Simulation summary

Within r²SCAN ΔSCF, Al on Zr's site next to Cl on O's site in monoclinic ZrO2 in P21/c (charge 0, on the O site with 3 Zr at 2.05 to 2.16 Å, atom: Cl with 1 Al at 2.30 Å, 2 Zr at 2.50 to 2.53 Å and 7 O at 2.71 to 2.96 Å, part of the defect) (remark: such values missed their lab check, which had only other elements) is found to have a Cl 2p core-level shift with respect to Cl_O in the +1 charge state of -0.38 eV, an initial-state contribution to the Cl 2p core-level shift relative to substitutional Cl on the O site in charge state +1 of -0.47 eV and a core-hole screening contribution to the Cl 2p binding-energy shift with respect to substitutional Cl_O with charge +1 of 0.09 eV.